[DFT (PBEsol)] CaLaCu4 [Imm2] (remark: without LO-TO splitting): highest phonon wavenumber at q = 0 (without LO–TO splitting) = 199 1/cm
[DFT-LDA] LiY2Ag [P4/mmm] (remark: without LO-TO splitting): highest phonon wavenumber at q = 0 (without LO–TO splitting) = 346 1/cm